First-principles data

Calculations on Sr on the Ba site in Ruddlesden-Popper Ba2ZrO4 (I4/mmm) (1 in 10) with BLYP yield a computed widest gap near the Fermi level of 3.138 eV and a computed gap between filled and empty levels of 3.138 eV.
Calculations on Sn2Ge4SeTe5 (Pm) with HISS+SOC yield a computed widest gap near the Fermi level of 0.216 eV and a computed gap between filled and empty levels of 0.216 eV.
With PBE0, we obtain for beta-Al2TiO5 (Cmcm) a computed widest gap near the Fermi level of 5.589 eV and a computed gap between filled and empty levels of 5.589 eV.
With HSE06, we obtain for SnZrGe2O7 (C2) a computed widest gap near the Fermi level of 4.095 eV and a computed gap between filled and empty levels of 4.095 eV.
With DSH, we obtain for Cs2AcYS4 (P2/m) a computed widest gap near the Fermi level of 4.125 eV and a computed gap between filled and empty levels of 4.125 eV.
Calculations on Sb substituting for S (next to 1 Li) in Li2ThTl2S4 (C2/m) (1 in 16) with HSE06 yield a computed widest gap near the Fermi level of 0.918 eV, a computed gap between filled and empty levels of 0.567 eV, a net spin moment of the cell of 1 μB and a largest spin moment on one atom of 0.427 μB.
With LDA, we obtain for In on the Tl site in TlBi2Cl7 (P-1) (1 in 4) a computed widest gap near the Fermi level of 2.797 eV and a computed gap between filled and empty levels of 2.797 eV.
Calculations on a neutral interstitial H atom in NaCaYF6 (P3) (27-atom cell) with HSE06 yield a computed widest gap near the Fermi level of 5.608 eV, a computed gap between filled and empty levels of 5.608 eV, a net spin moment of the cell of 1 μB and a largest spin moment on one atom of 0.395 μB.